Calculated properties

[r2SCAN] ordered Sr2.5Ca0.5Zn2 in #123: N(E) within ~0.2 eV of EF = 0.799 states/eV per atom
[optB86b-vdW] Co2VSi3 in #160: N(E) within ~0.2 eV of EF = 0.473 states/eV per atom
[PBEsol] LaCrAs2, (11-20) film, about 8 Å thick (on the ordered crystal's own axes), with Pr for the outermost La: N(E) within ~0.2 eV of EF = 1.277 states/eV per atom, spin polarization near the Fermi level = 75.55 %, largest local magnetic moment (spin contribution) = 2.745 μ_B
[PBEsol] NbScC2 in #194, (11-20) facet, 4.8 Å thick: N(E) within ~0.2 eV of EF = 0.510 states/eV per atom
[PBEsol] MgCa4 in #114: N(E) within ~0.2 eV of EF = 1.254 states/eV per atom, Hill shear modulus = 6.99 GPa, Young's modulus (Voigt–Reuss–Hill average) = 18.67 GPa, c11 = 31.50 GPa, c12 = 14.05 GPa, c13 = 13.20 GPa
[r2SCAN] ordered Hf0.75Ti0.25As in #156, (11-20) facet, 5.6 Å thick: N(E) within ~0.2 eV of EF = 0.425 states/eV per atom
[r2SCAN+rVV10] FeCo2 in #140: N(E) within ~0.2 eV of EF = 0.782 states/eV per atom, spin polarization near the Fermi level = -62.53 %, largest local magnetic moment (spin contribution) = 2.581 μ_B
[r2SCAN] Al4PtRu3 in #166: N(E) within ~0.2 eV of EF = 0.300 states/eV per atom
[r2SCAN] CoNi4 in I4/m, (100) surface, 8.2 Å film: N(E) within ~0.2 eV of EF = 1.085 states/eV per atom, spin polarization near the Fermi level = -74.36 %, largest local magnetic moment (spin contribution) = 2.159 μ_B
[rev-vdW-DF2] SnHfS2Te2 in #10, 2D slab, 2-layer-thick film: N(E) within ~0.2 eV of EF = 0.171 states/eV per atom
[r2SCAN] Nb4B2SnGe in #187, (11-20) facet, 8.2 Å thick: N(E) within ~0.2 eV of EF = 0.436 states/eV per atom
[HSE06] WAs2 in Cmc21, (010) surface, 11.7 Å film: N(E) within ~0.2 eV of EF = 0.236 states/eV per atom
[WC] Cu2NiSr in #166, (10-10) facet, 4.7 Å thick: N(E) within ~0.2 eV of EF = 0.511 states/eV per atom
[PBEsol] In2AuNi2 in #127: N(E) within ~0.2 eV of EF = 0.516 states/eV per atom, Hill shear modulus = 37.56 GPa, Young's modulus (Voigt–Reuss–Hill average) = 102.8 GPa, c11 = 187.6 GPa, c12 = 117.9 GPa, c13 = 121.0 GPa
[BEEF-vdW] Cu2AgAu3 in #123, (110) facet, 8.0 Å thick (remark: doubtful): N(E) within ~0.2 eV of EF = 0.343 states/eV per atom
[BEEF-vdW] In4HgTe3 in P2/c, (110) surface, 11.1 Å film: N(E) within ~0.2 eV of EF = 0.292 states/eV per atom